DFT results

Crystal; Space group; Case; Functional; Remark; Fault energy per unit area [mJ/m²]
InP; F-43m, No. 216; (111) ESF; LDA on r2SCAN geometries; not checked against measurements; 21.3
Zn; P6_3/mmc, No. 194; (10-11) CTB, after a lateral shift from the ideal structure; DFT (r2SCAN); not checked against measurements; 198
BN; F-43m, No. 216; intrinsic SF on (111), 2% in-plane biaxial tension (strain); LDA on r2SCAN geometries; not checked against measurements; 246
SiC; P6_3mc, No. 186; (0001) double Shockley stacking fault (6,2), 4H stacking, Zhdanov sequence taken in the direction of the Si face, electron density of 10×10²⁰ /cm³ in the conduction band; PBEsol on r2SCAN geometries; not checked against measurements; -172
InAs; F-43m, No. 216; (111) CTB, rotational twin, 3% compressive strain normal to the plane, including the work against the corresponding constant stress; PBEsol on r2SCAN geometries; not checked against measurements; 19.3
GaN; F-43m; coherent twin boundary on (111), a rotation twin; LDA on r2SCAN geometries; not checked against measurements; -23.2
Si; Fd-3m; intrinsic stacking fault on (111), under 2% compressive biaxial strain in the plane; HSE06 on r2SCAN geometries; not checked against measurements; 29.3
GaP; F-43m, No. 216; (111) CTB, rotational twin, n-type, carrier concentration 10×10^20 cm^-3; PBEsol on r2SCAN geometries; not checked against measurements; 9.5